Computed values

Within rev-vdW-DF2, the reaction AlH(N(CH3)2)* → AlH* + N(CH3)2* on Al-terminated D023-ZrAl3(110) (remark: this method missed its lab check) is found to have a barrier height from the adsorbed reactant to the transition state of 0.78 eV.

Within rev-vdW-DF2, CH3CHC_ads → CH2CHC_ads + H_ads on silicon-terminated Mo5Si3(110) (remark: this method missed its lab check) is found to have a barrier height from the adsorbed reactant to the transition state of 1.15 eV.

Within rev-vdW-DF2, SiF2CH3* dissociation to SiFCH3* + F* at the (111) surface of platinum (remark: this method missed its lab check) is found to have a barrier height from the adsorbed reactant to the transition state of 1.61 eV.

Within optB88-vdW//rev-vdW-DF2, CH3CC(a) → CH2CC(a) + H(a) on CoSi2(110)-Co/Si (remark: the same calculation in rev-vdW-DF2 missed its lab check) is found to have a barrier height from the adsorbed reactant to the transition state of 1.32 eV.

the reaction Ni(iPr-amd)2* → Ni(CH3CH(CH3)NC(CH3)NC(CH3)CH3)(iPr-amd)* + H* on Al/Ni-terminated NiAl(110) precovered with 8.5 H per nm² (1.64 nm² cell, iPr-amd: N,N'-diisopropylacetamidinate) was studied in r2SCAN+rVV10//rev-vdW-DF2 (remark: the same calculation in rev-vdW-DF2 missed its lab check on clean surfaces' barriers; the barrier may be far too high, as the path may not begin at the reactant's lowest pose; the surface itself rearranges), where its barrier height from the adsorbed reactant to the transition state equals 1.01 eV.

Within RPBE//rev-vdW-DF2, Ir(COD)(Cp)(ads) → Ir(cyclo[CCHCHCHCH])(COD)(ads) + H(ads) on Ir(211) (cod: 1,5-cyclooctadiene) (remark: an adsorbate's ring lies on the surface, and has nearly left its metal; the barrier may be far too high, as the path may not begin at the reactant's lowest pose; DFT didn't follow the whole path) is found to have a barrier height from the adsorbed reactant to the transition state of 1.33 eV.

Within optB88-vdW//rev-vdW-DF2, AlH3(N(CH3)3)(ads) → AlH2(N(CH3)3)(ads) + H(ads) on Ni2Al3(10-11) (Al-terminated) (remark: the same calculation in rev-vdW-DF2 missed its lab check) is found to have a barrier height from the adsorbed reactant to the transition state of 0.49 eV and an energy of the activated complex relative to the reactant in the gas phase of -1.54 eV.

F loss from HfF2* to give HfF* and F* on the Si-terminated (210) facet of HfSi (axis convention b < c < a) was studied in r2SCAN+rVV10//rev-vdW-DF2 (remark: the same calculation in rev-vdW-DF2 missed its lab check; the barrier may be too low, as DFT didn't follow the whole path), where its barrier height from the adsorbed reactant to the transition state equals 1.83 eV.

Within RPBE//rev-vdW-DF2, F transfer from adsorbed SiFI2 to the Ni/Si-terminated NiSi(010) surface (unit cell with b < a < c) to give SiI2* and F* (remark: further bonds break past the saddle) is found to have a barrier height from the adsorbed reactant to the transition state of 0.67 eV.

the reaction Cu(iPr-amd)* → Cu(CH3CH(CH2)NC(CH3)NCH(CH3)CH3)* + H* on Al-terminated θ-CuAl2(001) precovered with 5.5 C2H5 per nm² (1.83 nm² cell, iPr-amd: N,N'-diisopropylacetamidinate) was studied in optB88-vdW//rev-vdW-DF2 (remark: the same calculation in rev-vdW-DF2 missed its lab check on clean surfaces' barriers; the surface itself rearranges; the layer rearranges into a higher form than its reference, and a lower one may exist; an adsorbed state may be short-lived), where its barrier height from the adsorbed reactant to the transition state equals 1.96 eV.

RuAl(110), Al/Ru-terminated: C2H4* → 2 CH2* was studied in RPBE//rev-vdW-DF2, where its barrier height from the adsorbed reactant to the transition state equals 1.43 eV and its energy of the activated complex relative to the reactant in the gas phase equals 0.80 eV.

Within RPBE//rev-vdW-DF2, CH3CH(CH3)OH(ads) → CH3CH(CH2)OH(ads) + H(ads) on Mo(110) at a Cl precoverage of 8.0 nm⁻² (cell cross-section 1.12 nm^2) (remark: the layer rearranges into a higher form than its reference, and a lower one may exist; the barrier may be too high, as the path starts above the reactants' lowest state; the reactant is unbound in this method, so this means little) is found to have a barrier height from the adsorbed reactant to the transition state of 2.08 eV.

MoF5(ads) → MoF4(ads) + F(ads) on Mo3Si(110) (Si termination, Cl precoverage 7.4 nm⁻²) (cell cross-section 1.35 nm^2) was studied in RPBE//rev-vdW-DF2 (remark: the layer rearranges into a higher form than its reference, and a lower one may exist; it may split as it lands; the saddle has no imaginary mode on a rigid slab; the reactant is unbound in this method, so this means little), where its barrier height from the adsorbed reactant to the transition state equals 0.49 eV.

the decomposition of AlH(CH3)2* to AlH(CH3)* + CH3* on acac-covered Al/Sc-terminated Al3Sc(111) at 2.5 acac/nm² (2.03 nm² cell, acac: acetylacetonate) was studied in r2SCAN+rVV10//rev-vdW-DF2 (remark: the same calculation in rev-vdW-DF2 missed its lab check on clean surfaces' barriers), where its barrier height from the adsorbed reactant to the transition state equals 0.39 eV, its E_a of the reverse step, with the products adsorbed apart as the reference equals 1.05 eV and its energy of the activated complex relative to the reactant in the gas phase equals -0.88 eV.

Hf(NH3)Cl3(a) → Hf(NH2)Cl3(a) + H(a) on HfN(100)-Hf/N was studied in RPBE//rev-vdW-DF2 (remark: the barrier may be too low, as DFT didn't follow the whole path), where its barrier height from the adsorbed reactant to the transition state equals 0.29 eV.

*CH3OH → *CH3O + *H on CO*-precovered Rh(211), 9.4 CO* nm⁻² (cell cross-section 1.07 nm^2) was studied in r2SCAN+rVV10//rev-vdW-DF2 (remark: the same calculation in rev-vdW-DF2 missed its lab check on clean surfaces' barriers; the layer rearranges into a higher form than its reference, and a lower one may exist; the slab's lower magnetic state isn't used), where its barrier height from the adsorbed reactant to the transition state equals 0.96 eV, its E_a of the reverse step, with the products adsorbed apart as the reference equals 0.74 eV and its coverage-induced shift of the transition-state energy from its clean-surface value, both relative to the gas phase equals 0.44 eV.